optB86b-vdW gives an antimony-for-germanium substitution (site 9 of 11) in SnGe₁₁ (space group P1, #1) (1 of 33 replaced) (remark: doubtful: it includes the strain energy of another functional's geometry) a substitution energy of 0.60 eV.

LDA predicts that SrPdGe₃ (space group I4mm, #107) has a density of states within about 0.4 eV of the Fermi level of 0.336 states/eV per atom.

PBEsol predicts that Cr₂FeAl(110) (space group F-43m, #216) (slab thickness = 6.0 Å) (remark: doubtful) has a magnetic moment of 0.49 μB/atom.

LDA gives Ca₈AuBi₅ (space group I-4, #82) a calculated widest gap near the Fermi level of 0.522 eV and a calculated gap between filled and empty levels of 0.522 eV.

LDA predicts that Hf₂ZrC₂N(11-20) (space group P3m1, #156) (slab thickness = 4.9 Å) has a density of states within about 0.2 eV of the Fermi level of 0.459 states/eV per atom.

r2SCAN+SOC predicts that a thallium-for-gallium substitution in In₂GaAl₃As₆ (space group P1, #1) (1 of 4 replaced) (remark: doubtful: it includes the strain energy of another functional's geometry) has a substitution energy of 1.04 eV.

r2SCAN predicts that the (110) surface of La5SnTe4 (space group I4/m) (14.4 Å film) has a density of states within about 0.2 eV of the Fermi level of 0.572 states/eV per atom.

HSE06 gives BaAgSb (space group P-6m2, #187) a calculated widest gap near the Fermi level of 0.565 eV and a calculated gap between filled and empty levels of 0.565 eV.

PBEsol predicts that La₆ZnIn₅ (space group Cmmm, #65) has a density of states within about 0.4 eV of the Fermi level of 0.814 states/eV per atom.

r2SCAN gives Ru₄Ir₅(100) (space group I4/mmm, #139) (slab thickness = 8.1 Å) a density of states within about 0.2 eV of the Fermi level of 1.173 states/eV per atom.

HSE06 predicts that VGaO₃ (space group P6₃/mmc, #194) has a calculated widest gap near the Fermi level of 2.795 eV, a calculated gap between filled and empty levels of 2.795 eV and a largest spin moment on one atom of 1.724 μB.

r2SCAN predicts that a neutral V-on-Ir antisite in V2IrC (space group P63/mmc) (32-atom cell) has a density of states within about 0.4 eV of the Fermi level of 0.627 states/eV per atom.

r2SCAN+rVV10 predicts that MgCdZnTe₃(010) (space group Imm2, #44) (slab thickness = 6.7 Å) has an electron affinity of 3.45 eV.

r2SCAN+rVV10 predicts that a neutral O vacancy (next to 1 Te) in Ba2La2CoTe2O12 (space group R-3) (38-atom cell, from the pure elements) (remark: doubtful: it includes the strain energy of another functional's geometry) has a formation energy of 2.86 eV.

rVV10 gives a neutral tellurium-on-molybdenum antisite (site 3 of 3) in TaMo₃Se₄Te₄ (space group Cm, #8) (24-atom simulation cell, with respect to the elemental phases) a formation energy of 3.12 eV.

r2SCAN+D4 gives tristrontium aluminate(101) (space group I4/mmm, #139) (slab thickness = 11.0 Å) a surface energy of 1.15 J/m2.

HSE12s predicts that a tantalum-for-niobium substitution (6-fold site) in Nb₃Si₂ (space group P4/mbm, #127) (1 of 18 replaced) has a density of states within about 0.4 eV of the Fermi level of 0.445 states/eV per atom.

r2SCAN-L gives Nb₄VTl (space group Amm2, #38) (remark: doubtful: it includes the strain energy of another functional's geometry) an energy of mixing from V5Tl and Nb5Tl in the Cmmm structure of 39.17 meV/atom.

SevenNet-0 (machine-learned potential) predicts that YSc2S3 (space group P-3m1) (remark: without LO-TO splitting) has a highest zone-center phonon of 289 cm-1.

r2SCAN+rVV10+SOC gives a neutral nitrogen interstitial defect in Rh₄Cu₅ (space group I4/mmm, #139) (27-atom supercell, Rh-rich conditions) a formation energy of 1.05 eV.

r2SCAN predicts that Zn substituting for Hg (next to 4 Se) in CdHg4SSe4 (space group F222) (1 in 12) has a calculated gap between filled and empty levels of 0.000 eV.

r2SCAN+rVV10 gives Te substituting for B in zinc-blende BP (space group F-43m) (1 in 27) (remark: doubtful: the moment doesn't fit the electron count, so bands are partly filled on this k-mesh) a net spin moment of the cell of 0.774 μB and a largest spin moment on one atom of 0.065 μB.

HSE06 predicts that SrHfIr₂Al(100) (space group I-4m2, #119) (slab thickness = 8.5 Å) has a work function of 3.42 eV.

PBEsol predicts that TiAu₂Zn₂(110) (space group Cmcm, #63) (slab thickness = 8.2 Å) has a work function of 4.36 eV.